First-principles data

r2SCAN gives tetragonal FeCoAl<sub>2</sub> (space group P4/mmm, #123) a magnetisation μ0M in r2SCAN of 0.21 T. r2SCAN gives hexagonal Hf<sub>3</sub>V<sub>2</sub>Ge<sub>3</sub> (space group P6<sub>3</sub>/mcm, #193) a magnetisation μ0M in r2SCAN of 0.00 T.